Computed values

Within rev-vdW-DF2, SiF₂ surface species on a Mo₅Si₃(110) slab with silicon termination (remark: this method missed its lab check) is found to have an E_ads (negative if bound) of -2.22 eV and a formation energy w.r.t. HF(g) + SiH₄(g) + H₂(g) of -3.32 eV.
Within r²SCAN, an O vacancy near the interface of amorphous Al2O3 on amorphous InGa3Zn2O8 (4.9 Å into the amorphous InGa3Zn2O8 from interface 1, at a site bonded to 1 Ga + 1 In + 1 Zn) (remark: one site in one model; shallow levels aren't counted; a lower structure may be missing) is found to have a stable defect charge from VBM to CBM of amorphous InGa₃Zn₂O₈ of 2 e.
the reaction Ta(CH3)3Cl2* + H* → Ta(CH3)3Cl* + HCl* on Al-terminated Al3Ta(110) was studied in harmonic transition-state theory on optB88-vdW//rev-vdW-DF2 (remark: the same calculation in rev-vdW-DF2 missed its lab check on barriers; an adsorbed state has a lower form, perhaps behind a barrier; only an estimate, as no saddle converged), where its log10 of the forward rate constant in s⁻¹ at 200 °C, per site at unit coverages equals 5.2, its log10 of the forward rate constant in s⁻¹ at 300 °C, per site at unit coverages equals 6.4 and its log10 of the forward rate constant in s⁻¹ at 400 °C, per site at unit coverages equals 7.2.
Within r²SCAN-D4/SMD//B3LYP-D4, rupture of the Mo–O bond of MoO₂(OH)-OMoO₂OH (a molecular model of MoO₃) on attack by acetic acid in water (with 3 extra explicit water molecules and 1 M etchant, route where the new group first attaches to the metal) (remark: this method missed its lab check; includes the metal's uptake of water; the metal may hold too few waters; forms with a further bridge, which can be much lower, were left out) is found to have a relative free energy of the product complex (PC) at 25 °C, with the sum of the isolated reactants set to zero of 29.5 kJ/mol.
Within ωB97M-V//ωB97X-D3(BJ), electron-impact cracking of HONO gas to NO⁺ + OH + 2e⁻ (parent molecule: nitrous acid) is found to have a 0 K thermochemical threshold energy of 11.41 eV.
Within r²SCAN+rVV10, a freestanding rutile-type TiO₂ (P42/mnm) nanosheet with (001) faces and a thickness of 10 cation layers (2×2 slab, coverage of 4 H₂O per 84 Å² on each face) (remark: not checked against measurements) is found to have a mean nearest-neighbor cation–anion distance in cation layer 1 from the surface (two-face average) of 1.875 Å, a mean nearest-neighbor cation–anion distance in cation layer 2 from the surface (two-face average) of 1.934 Å, a mean nearest-neighbor cation–anion distance in cation layer 3 from the surface (two-face average) of 1.942 Å, a mean nearest-neighbor cation–anion distance in cation layer 4 from the surface (two-face average) of 1.948 Å and a mean nearest-neighbor cation–anion distance in cation layer 5 from the surface (two-face average) of 1.948 Å.
Within r²SCAN-D4//ωB97X-D3(BJ), the gas-phase dissociation BMe2(NCO) → BMe(NCO) + CH3 (remark: not checked against measurements) is found to have an energy required to break the bond at T = 0 K of 4.01 eV.
a molecule of C₅H₈O₂ in an aqueous environment (singlet, protonated at C; ligand, in any protonation state: acetylacetonate) was studied in B3LYP-D4/C-PCM with no outer waters, where its highest harmonic frequency equals 3164 cm⁻¹.